First-principles data

- ordered Hf$_{0.5}$Zr$_{0.5}$NiSn in R3m, +4.5% equibiaxial strain in (11$\bar{2}$0), other strain components zero: MACE-MPA-0 (machine-learned potential) strain energy 67.05 meV per atom, mean in-plane stress (negative in compression) 11.11 GPa
- cobalt(II) fluoride in P4$_{2}$/mnm, +1.6% equibiaxial strain in (001), other strain components zero: GGA-PBEsol (remark: doubtful) strain energy 4.134 meV per atom
- scandium aluminate in R3, biaxially strained by -1.5% in the (0001) plane: PET-MAD-S 1.6+D3(BJ) (machine-learned potential) strain energy 6.668 meV per atom, mean in-plane stress (negative in compression) -7.293 GPa
- ordered In$_{0.4}$Ga$_{0.6}$P in R3m, biaxially strained by -2.25% in the (0001) plane: GFN1-xTB (tight binding) strain energy 10.96 meV per atom, mean in-plane stress (negative in compression) -3.401 GPa
- K$_{2}$NaCl$_{3}$ in I4/mmm, biaxially strained by -3% in the (001) plane: PET-MAD-S 1.6 (machine-learned potential) strain energy 9.775 meV per atom, mean in-plane stress (negative in compression) -2.021 GPa
- Sr2ZrSnO6 in P4/m, +1% biaxial strain in the (110) plane: PET-OMat-S (machine-learned potential) strain energy 2.707 meV per atom, mean in-plane stress (negative in compression) 3.049 GPa
- ordered In$_{0.5}$Ga$_{0.25}$Al$_{0.25}$N in Pc, biaxially strained by -0.8% in the (001) plane: GFN1-xTB (tight binding) strain energy 0.992 meV per atom, mean in-plane stress (negative in compression) -1.389 GPa
- m-zirconia, biaxially strained by -1.5% in the (010) plane: PET-OMat-S (machine-learned potential) strain energy 3.598 meV per atom, mean in-plane stress (negative in compression) -2.994 GPa
- zinc-blende cadmium selenide, +1.5% [001] uniaxial strain: bond-order (force field) strain energy 0.828 meV per atom, uniaxial stress (tension positive) 0.616 GPa
- W2Se3S in Cm, -1.5% biaxial strain in the (100) plane: PET-OMat-S+D3(BJ) (machine-learned potential) strain energy 6.400 meV per atom, mean in-plane stress (negative in compression) -3.605 GPa
- NaFeN in P6$_{3}$mc, +1% equibiaxial strain in (10$\bar{1}$0), other strain components zero: GGA-PBE strain energy 1.552 meV per atom, mean in-plane stress (negative in compression) 1.994 GPa
- cubic barium zirconate, biaxially strained by -1% in the (111) plane: GGA-PBEsol strain energy 2.781 meV per atom, mean in-plane stress (negative in compression) -3.102 GPa